Crystal, Space group, Method, Result
La2 Mn1 Pd3 Sb4, P-4m2, r²SCAN, size of the Mn NMR quadrupolar coupling CQ 8.97 MHz; highest pure quadrupole resonance frequency of manganese 2.69 MHz
Ca1 Ir1 Ni1 Si2, I-4m2, r²SCAN, Ni 3d orbital occupancy per atom 8.9; Ni 3d-band center vs. EF (occupied states) -2.53 eV; Ir 5d orbital occupancy per atom 8.2; Ir 5d-band center vs. EF (occupied states) -3.74 eV; Si 3p orbital occupancy per atom 3.2; Si 3p-band center vs. EF (occupied states) -3.96 eV